According to HSE06, a pair made of magnesium on the zirconium site and titanium on the zirconium site in monoclinic zirconia (P2₁/c, #14) (charge -1, spin 1/2, about C1 symmetry, nucleus: Mg with 6 O at 2.10 to 2.27 Å, part of the defect, 2.17 Å from the atom with the most spin) (remark: this charge is never the stable one; the isotropic part lacks core polarization) has a ²⁵Mg HFC principal component Aii (smallest in magnitude) of 1.71 MHz, a ²⁵Mg HFC principal component Aii (middle in magnitude) of 2.48 MHz and a ²⁵Mg principal hyperfine coupling constant of largest magnitude of 2.49 MHz. According to ωB97M-V/SMD//B3LYP-D4 with 12 explicit outer waters, the aqueous [Cd(C₆H₅O₂)(H₂O)₄]⁺ ion (octahedral, singlet, ligand bound by 1 phenolic O and 1 phenolic OH, protonated at coordinated phenolic O; ligand, in any protonation state: catecholate) has a total outer-water charge (IAO) of 0.25 e. At the PBEsol level, non-crystalline W₃₆Si₅₄C₁₀ (structure obtained by quenching the liquid) (remark: a learned potential made the glass) shows a ρ of 9.68 g/cc. At the r2SCAN on HSE06 geometries level, Fe on Ga's site next to Li on Ga's site in wurtzite GaN (P63mc) (charge +1, spin 3, about Cs symmetry, nucleus: Fe with 4 N at 1.84 to 1.95 Å, part of the defect and with the most spin) (remark: may be spin-contaminated) shows a spin density integrated over the atom's Voronoi cell of 3.492 electrons. According to RPBE ΔSCF on r2SCAN+rVV10 geometries, a Cl atom (bonded to W) of intact adsorbed WOCl4 on adsorbate-free Ir(111) (coverage = 0.98/nm2) (remark: its lab check passed, but had no case like this; partly dissociated, with a bond stretched by over 18%; at best metastable, as a reacted form is lower; a charge-transfer final state, so the main line may lie higher) has a Cl 2p3/2 binding energy (referenced to the Fermi level, calibrated to one measured line) of 198.12 eV. At the CCSD(T)//ωB97X-D3(BJ) level, the gas-phase ion-pair formation e⁻ + SiF3(OtBu) → SiF3⁻ + OtBu⁺ (rearranged) + e⁻ (remark: not checked against measurements) shows a thermodynamic energy threshold E_thr at 0 K of 9.15 eV. At the DD-PBE0 on HSE06 geometries level, Hf on Al's site next to Si on Al's site in alpha-Al2O3 (R-3c) (charge -1, spin 1/2, about C3 symmetry, nucleus: Al with 6 O at 1.78 to 1.99 Å, 3.0 Å from the atom with the most spin, mean of 3 alike) (remark: this charge is never the stable one) shows a ²⁷Al nuclear quadrupole coupling constant (NQCC) of -5.62 MHz and a spin density integrated over the atom's Voronoi cell of 0.002 electrons. According to RPBE//r2SCAN+rVV10, the removal of one surface atom as TiCl4(g) on initially bare tetragonal SrTiO3(001), TiO2-ended, after adsorbing 9.9 HCl per nm² (1.21 nm² cell) (remark: not checked against measurements; a rebuilt layer, which a real surface needn't reach; an upper bound) has a ΔE_rem (minimum over sites found, any ligands supplied by the surface) of 1.06 eV. At the r2SCAN with semicore states level, an O atom (bonded to 3 In and 1 Zn at 2.02 to 2.31 Å) in amorphous InGaZnO_x (In/Ga/Zn molar ratio 2/1/1) (non-defective cell, melt-quench realization 8) (remark: such values missed their lab check; a learned potential made the glass) shows a ¹⁷O quadrupole coupling constant (C_Q) of 2.33 MHz. According to r2SCAN+rVV10//rev-vdW-DF2, SiH₃SiH₂(ads) on the mixed Ni–Si termination of NiSi(010) (unit cell edges b < a < c) (remark: the same calculation in rev-vdW-DF2 missed its lab check) has a formation energy with SiH₄(g) and H₂(g) as reference states of -1.96 eV. At the r2SCAN level, a Ga atom (bonded to 4 O; 3.22 Å from the defect) at an O vacancy holding one H (charge +1; as H on metal; the missing O was bonded to 1 In and 2 Ga; nearest metals Ga at 1.7 Å, In at 2.1 Å, Ga at 2.3 Å, Ga at 3.2 Å and Ga at 3.4 Å) in amorphous indium-gallium oxide (1:5 In:Ga) (remark: such values missed their lab check; a learned potential made the glass) shows a ⁷¹Ga quadrupole coupling constant (C_Q) of -6.5 MHz and a ηQ of 0.38. According to r2SCAN ΔSCF on r2SCAN+rVV10 geometries, a Zr atom (in C9H24N3Zr; bonded to 3 N, and to 2 N of the surface) of the adsorbed product of the step N-H* + Zr(NEtMe)4 → N-Zr(NEtMe)3* + HNEtMe on β-Si₃N₄(0001) surface with 6.0 NH₂ and 6.0 NH groups per nm² (coverage = 0.67/nm2) (remark: not checked against measurements; the product may have lower forms; less sure for a transition metal in a compound) has a core-level Zr 3d5/2 binding-energy shift (relative to Zr bonded to 4 N in gaseous Zr(NEtMe)4) of -0.86 eV, an initial-state part of the Zr 3d5/2 shift (relative to Zr bonded to 4 N in gaseous Zr(NEtMe)4) of -0.03 eV and a final-state (screening) part of the Zr 3d5/2 shift (relative to Zr bonded to 4 N in gaseous Zr(NEtMe)4) of -0.83 eV. At the r2SCAN level, a Ga atom (bonded to 4 O and 1 H; to 5 O without the defect; 1.89 Å from the defect) at an O vacancy holding one H (charge -1; as H on metal; the missing O was bonded to 3 Ga; nearest metals Ga at 1.9 Å, Ga at 2.0 Å, Ga at 2.2 Å, Ga at 3.0 Å and Ga at 3.2 Å) in amorphous Ga2O3 (remark: such values missed their lab check; a learned potential made the glass; metals trap two of the electrons) shows a ⁷¹Ga quadrupole coupling constant (C_Q) of -18.6 MHz and a ηQ of 0.68. At the ωB97M-V/SMD//B3LYP-D4 level, the aqueous Si(OSiH₃)₃-NHSiH₃ + H₃PO₄ + H₃O⁺ reaction (Si–N cleavage, silicon oxynitride cluster model) (associative reaction path, 1 M etchant as a preformed complex, 3 added explicit waters) (remark: this method missed its lab check) shows a ΔEel(separated reactants → reactant complex) of -46.8 kJ mol⁻¹, a ΔE‡_el (separated reactants → TS1, Si-O bond formation) of -49.5 kJ mol⁻¹, an electronic energy of the adduct intermediate relative to the separated reactants of -74.2 kJ mol⁻¹, an electronic energy of TS2 (Si-N bond cleavage) relative to the separated reactants of -56.4 kJ mol⁻¹ and a relative electronic energy of the product complex (separated reactants set to zero) of -114.4 kJ mol⁻¹. At the r2SCAN level, an O atom (bonded to 2 In and 2 Ga; 3.71 Å from the defect) at an O vacancy holding one H (charge +1; as H on metal; the missing O was bonded to 3 In and 1 Ga; nearest metals Ga at 1.9 Å, In at 2.3 Å, In at 2.6 Å, In at 2.7 Å and Ga at 3.6 Å) in amorphous indium-gallium oxide (1:1 In:Ga) (remark: such values missed their lab check; a learned potential made the glass) shows a ¹⁷O quadrupole coupling constant (C_Q) of 2.19 MHz and a ηQ of 0.43. According to r2SCAN, interstitial In in a-SiCN:H with 21 at.% H (q = +1, midgap Fermi level, mean over the most stable site in each supercell) (remark: not checked against measurements; the glass is a bond-switching model; the guest binds to a flaw of the glass in some cells; the glass settled further in some cells) has a solution energy referenced to bulk In of 1.16 eV and a solution energy relative to a free In atom of -1.24 eV. According to r2SCAN on HSE06 geometries, a pair made of carbon on the boron site and carbon on the nitrogen site in boron nitride (BN) (F4̄3m, #216) (charge +1, spin 1/2, about Cs symmetry, nucleus: B with 3 N at 1.53 to 1.54 Å and 1 C at 1.72 Å, 1.72 Å from the atom with the most spin) (remark: in a test radical the isotropic part was over 25% off the all-electron value) has an a_iso(¹¹B) of 4.16 MHz and an axial part b of the boron-11 hyperfine tensor (where A∥ = a + 2b) of 8.87 MHz. At the LDA on r2SCAN+rVV10 geometries level, the MoSi₂(110)/wz-AlN(0001)/MoSi₂(110) stack in short circuit (8 cation planes thick, tetragonal MoSi2 strained to fit the film, abrupt single-domain model, polarized from bottom to top, with one N vacancy in the outermost layer at the bottom interface, one per 75 Å², neutral cell) (remark: not checked against measurements; an electrode reconstructed) shows an uncorrected E_form per vacancy with μ set by N₂ at 0 K of 3.69 eV. According to r2SCAN, a hydroxyl's H at interstitial H (charge -1; with two electrons trapped on metals) in amorphous InGaZnO_x (In/Ga/Zn molar ratio 1/2/1) (remark: such values missed their lab check, which had only other elements; a learned potential made the glass; some sites may ionize in a larger cell; most sites include a lasting rearrangement of the glass; most sites are probably less stable than at charge +1) has a site-averaged ²H NMR quadrupolar coupling magnitude C_Q (33 sites) of 0.252 MHz, a ²H quadrupole coupling e²qQ/h (C_Q), smallest magnitude among 33 sites of 0.151 MHz, a maximum magnitude of the ²H quadrupolar coupling constant C_Q over 33 sites of 0.302 MHz, a 1σ spread in the magnitude of C_Q(²H) across 33 sites of 0.046 MHz, an average absolute quadrupolar coupling constant C_Q of H-2, 4 sites with its O bonded to 2 Ga of 0.277 MHz and an avg. absolute ²H QCC (C_Q, 5 sites, attached O bonded to 1 Ga + 1 Zn) of 0.265 MHz. According to r2SCAN-D4/SMD//B3LYP-D4, cleavage of Sn-O in Sn(OH)₃-OSn(OH)₃ by HOOC-COOH in water, Sn(OH)₃-OSn(OH)₃ being a cluster model of SnO₂ (3 additional explicit H₂O, etchant at 1 mol L⁻¹, path starting with binding of the new group at the metal center) (remark: this method missed its lab check; no saddle was found, so a constrained structure stands in for it; includes the metal's uptake of water; the metal may hold too few waters; forms with a further bridge, which can be much lower, were left out) has a G_rel of the 3rd TS (Sn-O bond-breaking step, T = 25 °C, zero at isolated reactants) of -108.3 kJ mol⁻¹. According to PBEsol on HSE06 geometries, a pair made of copper on the zinc site and tin on the zinc site in zinc oxide (ZnO) (q = +2, S = 1/2, approximately C1 symmetry) has a summed spin population Σρ(Cu) of 0.55 electrons, a summed spin population Σρ(O) of 0.39 electrons, a summed spin population Σρ(Sn) of 0.00 electrons and a summed spin population Σρ(Zn) of 0.06 electrons. According to rev-vdW-DF2, the dissociation of adsorbed CH₃CHCH into adsorbed CH₂CHCH and H on Rh(100) has a d(C–H) at the transition state for the bond being cleaved of 1.44 Å, a modulus of the imaginary harmonic frequency of the transition structure on a rigid slab of 763 cm^-1, a net QTAIM charge on the adsorbate in the transition state of -0.22 e and a zero-point energy contribution to the forward activation barrier of -0.11 eV. At the G0W0@ωB97X-D3(BJ)//ωB97X-D3(BJ) level, gaseous SiMe3(NEt2) (name: (diethylamino)trimethylsilane) shows a binding energy of occupied level 13, counted from the highest, with levels of like energy grouped of 16.9 eV and a binding energy of occupied level 14, counted from the highest, with levels of like energy grouped of 19.2 eV. At the DD-r2SCAN level, a magnesium vacancy defect in magnesium oxide (MgO) (μ_tot(q = +1) = 3 μB, μ_tot(q = 0) = 2 μB) (remark: such values missed their lab check) shows an emission FWHM at 0 K for electron capture in charge state +1 of 0.67 eV.